Ni9SnTi2 in P4/mmm by r²SCAN => permittivity at 633 nm (ε1) -8.7, permittivity at 633 nm (ε2) 35